Calculated properties

* CrBa2SbO6 (Fm-3m, no. 225), biaxially strained by -0.75% in the (111) plane: PBE0 (remark: without LO-TO splitting) highest optical phonon frequency at Γ 778 1/cm
* Be2SSe (I-42d), at 16 GPa: GGA-PBEsol wavenumber of the lowest-lying optical phonon at the Brillouin zone centre (negative if imaginary) 150.8 1/cm, relative permittivity ε_r (electronic contribution, averaged over directions) 6.090, orientationally averaged refractive index in the long-wavelength limit 2.468, optical birefringence (extraordinary minus ordinary) 0.001
* GaZn2MgSr (Imm2, no. 44): GGA-PBEsol wavenumber of the lowest-lying optical phonon at the Brillouin zone centre (negative if imaginary) 92.25 1/cm, λ_e-ph 0.496, electronic mean free path at T = 300 K 6.664 nm
* InHfS2 (R-3m, no. 166): HSE N(E) within ~0.2 eV of E_F 0.327 states/eV per atom, Fermi velocity averaged over the Fermi surface 7.205 10⁵ m/s
* FePdSrGe2 (F222, no. 22): r²SCAN N(E) within ~0.4 eV of E_F 0.580 states/eV per atom, spin polarisation near the Fermi level -25.14 %, largest atomic spin magnetic moment 3.014 Bohr magnetons
* LiCaAs (P4/nmm): r²SCAN crystal density 2.379 g/cm^3, average nearest-neighbor distance ⟨d_NN⟩ 2.608 Å, cell length a 5.076 Å, lattice constant c 6.605 Å, Ca-site bond length averaged over the 4 nearest neighbours 2.908 Å
* Sc3NiCu2 (Cmmm), -3% biaxial strain in the (001) plane: PET-OMat-S (machine-learned potential) V/N 16 Å³/atom
* Ag2Pt3Ba (P6/mmm, no. 191): GGA-PBEsol N(E) within ~0.2 eV of E_F 0.352 states/eV per atom, arithmetic mean of the Voigt and Reuss shear moduli 56.88 GPa, isotropic Young's modulus in the Voigt–Reuss–Hill (VRH) scheme 149.4 GPa, single-crystal elastic constant C11 207.4 GPa, single-crystal elastic constant C12 93.81 GPa, single-crystal elastic constant C13 86.54 GPa
* Tl2ZnMgF6 (Fm-3m, no. 225): LAK (remark: doubtful: it includes the strain energy of another functional's geometry) ΔE_f -2.9 eV/atom
* Fe2LaC2 (I4/mmm, no. 139), under biaxial strain of +4.5% in the (001) plane, other dimensions fixed: HSE calculated VBM–CBM gap 0.0 eV
* V3S3SeTe2 (Cm, no. 8), in the Mo3S3SeTe2 lattice: PBEsol+DMFT largest screened d-shell local moment in the paramagnetic phase 0.568 Bohr magnetons, maximum instantaneous local moment of a d shell 1.892 Bohr magnetons, quasiparticle mass enhancement 1.542
* AlInN2 (P3m1, no. 156), at a pressure of 4 GPa: r²SCAN volume change -2.255 %